Computed values

| Crystal | Space group | System | Method | Result |
|---|---|---|---|---|
| AgAu2Ca4Pd | R-3m, #166 | 197Au Mössbauer parameters | r2SCAN | ΔEQ(Au) 0.07 mm/s |
| Au2Pd2Zn3 | C2/m, #12 | 197Au Mössbauer parameters | r2SCAN | ΔEQ(Au) 2.23 mm/s; EFG Vzz (Au) 21.0 ×10²¹ V/m²; asymmetry parameter η of the Au EFG tensor 0.03 |
| AuTm | Cmcm, #63 | 197Au Mössbauer parameters | r2SCAN | ΔEQ(Au) 2.38 mm/s; EFG Vzz (Au) 22.3 ×10²¹ V/m²; asymmetry parameter η of the Au EFG tensor 0.15 |
| AuLaSi | P63/mmc, #194 | 197Au Mössbauer parameters | r2SCAN | ΔEQ(Au) 4.99 mm/s; EFG Vzz (Au) 47.0 ×10²¹ V/m²; asymmetry parameter η of the Au EFG tensor 0.00 |
| IrPSe | Pmn21, #31 | 193Ir Mössbauer parameters | r2SCAN | ΔEQ(Ir) 0.85 mm/s; EFG Vzz (Ir) 5.36 ×10²¹ V/m²; asymmetry parameter η of the Ir EFG tensor 0.42 |
| Ag4Au4Bi | I4/mmm, #139 | 197Au Mössbauer parameters | r2SCAN | ΔEQ(Au) -0.28 mm/s; EFG Vzz (Au) -2.63 ×10²¹ V/m²; asymmetry parameter η of the Au EFG tensor 0.14 |
| AlIn2Ir2NiTi3 | Amm2, #38 | 193Ir Mössbauer parameters | r2SCAN | ΔEQ(Ir) 3.92 mm/s; EFG Vzz (Ir) 24.1 ×10²¹ V/m²; asymmetry parameter η of the Ir EFG tensor 0.57 |
| CoGeIrZn | F-43m, #216 | 193Ir Mössbauer parameters | r2SCAN | ΔEQ(Ir) 0.01 mm/s; EFG Vzz (Ir) 0.034 ×10²¹ V/m²; asymmetry parameter η of the Ir EFG tensor 0.00 |
| AuBi2Pd2 | C2/m, #12 | 197Au Mössbauer parameters | r2SCAN | ΔEQ(Au) 2.21 mm/s; EFG Vzz (Au) 18.5 ×10²¹ V/m²; asymmetry parameter η of the Au EFG tensor 0.89 |
| Ag2AuMg | I-4m2, #119 | 197Au Mössbauer parameters | r2SCAN | ΔEQ(Au) 0.17 mm/s; EFG Vzz (Au) 1.63 ×10²¹ V/m²; asymmetry parameter η of the Au EFG tensor 0.00 |
| CuIr2Mg5 | Pbam, #55 | 193Ir Mössbauer parameters | r2SCAN | ΔEQ(Ir) -0.23 mm/s; EFG Vzz (Ir) -1.35 ×10²¹ V/m²; asymmetry parameter η of the Ir EFG tensor 0.80 |
| CaIrRhSi2 | I-4m2, #119 | 193Ir Mössbauer parameters | r2SCAN | ΔEQ(Ir) 0.53 mm/s; EFG Vzz (Ir) 3.45 ×10²¹ V/m²; asymmetry parameter η of the Ir EFG tensor 0.00 |
| Ag8AuIn2 | C2/m, #12 | 197Au Mössbauer parameters | r2SCAN | ΔEQ(Au) -0.20 mm/s |
| Co5Fe2Ir | I4/mmm, #139 | 193Ir Mössbauer parameters | r2SCAN | ΔEQ(Ir) 0.00 mm/s; EFG Vzz (Ir) -0.025 ×10²¹ V/m²; asymmetry parameter η of the Ir EFG tensor 0.00 |
| Bi2Ca8Ir | C2/m, #12 | 193Ir Mössbauer parameters | r2SCAN | ΔEQ(Ir) -0.68 mm/s; EFG Vzz (Ir) -4.36 ×10²¹ V/m²; asymmetry parameter η of the Ir EFG tensor 0.29 |
| IrLa4RhSe2 | P2/m, #10 | 193Ir Mössbauer parameters | r²SCAN+rVV10 | ΔEQ(Ir) -1.92 mm/s; EFG Vzz (Ir) -12.4 ×10²¹ V/m²; asymmetry parameter η of the Ir EFG tensor 0.21 |